Computed values

amorphous HfAlLaON (27.8 at.% Hf, 6.8 at.% Al, 3 at.% La, 46.8 at.% O and 15.6 at.% N); r2SCAN+rVV10 (remark: a learned potential made the glass); Cahill-Pohl minimum thermal conductivity at 300 K 0.91 W/(m K); Cahill-Pohl minimum thermal conductivity at high temperature 1.0 W/(m K); longitudinal speed of sound 4.80 km/s; transverse speed of sound 2.55 km/s
amorphous HfSiON (25.6 at.% Hf, 9 at.% Si, 58.3 at.% O and 7.2 at.% N); r2SCAN+rVV10 (remark: a learned potential made the glass); Cahill-Pohl minimum thermal conductivity at 300 K 0.89 W/(m K); Cahill-Pohl minimum thermal conductivity at high temperature 0.98 W/(m K); longitudinal speed of sound 4.64 km/s; transverse speed of sound 2.50 km/s